HSE gives the point defect S_P (site 2 of 5) in In5AlP5Sb (space group P3m1) (1 in 15) (remark: doubtful) an energy of substitution of 0.51 eV.

r2SCAN+D3(BJ)-ATM predicts that a (100)-oriented surface of ScAsS (space group P4/nmm) (10.9 Å film) has a VBM depth below vacuum of 5.09 eV.

GGA-PBEsol predicts that a neutral Co vacancy (6-fold site) in Ba2Tb2Co4O11 (space group Pmmm) (38-atom cell) has an average outward displacement of the defect's nearest neighbors of 0.103 Å and a maximum host-atom displacement of 0.188 Å.

r2SCAN+D3(BJ)-ATM gives Mg2InN (space group R-3m) (remark: doubtful) an average Fermi velocity of 5.805 10⁵ m/s.

r²SCAN gives a (101)-oriented surface of Ca4PtAu (space group P4/mmm) (16.2 Å film) a ⟨d_NN⟩ of 3.002 Å, a slab thickness d between the centres of the outermost atoms of 14.48 Å and a minimum interatomic distance of 2.940 Å.

PET-OMAD-S (machine-learned potential) predicts that CaLa2Te3 (space group P-3m1) has an average volume per atom of 32.3 Å3/atom.

HSE gives the neutral point defect V_S (site 4 of 4) in PbSn2ZnS4 (space group Cm) (32-atom cell, from the pure elements) an energy of formation of 2.26 eV.

HSE predicts that the (110) surface of IrCoPtAl (space group P4mm) (3.9 Å film) (remark: doubtful) has a spin polarization near the Fermi level of -6.66 %.

TASK predicts that ordered Mg0.6Hg0.4Se0.1S0.1Te0.8 (space group Pm) has a CBM effective mass of 0.13 m_e.

HSE gives ordered Sn0.0625Si0.4375Ge0.5 (space group P-4m2) a theoretical largest eigenvalue gap in the neighborhood of the Fermi level of 0.841 eV and a theoretical gap between the highest occupied and lowest unoccupied levels of 0.841 eV.

AM05 predicts that the point defect Au_Hg (site 2 of 2) in ordered Cd0.5Hg0.5Te (space group P3m1) (1 in 8) (remark: doubtful: the moment doesn't fit the electron count, so bands are partly filled on this k-mesh) has a total magnetization of the cell of 0.517 Bohr magnetons and a maximum local spin moment of 0.056 Bohr magnetons.

GGA-PBEsol gives a (100)-oriented surface of La3Al2Sn2 (space group Immm) (4.4 Å film) an electronic density of states near the Fermi level (within about 0.2 eV) of 1.236 states/eV per atom.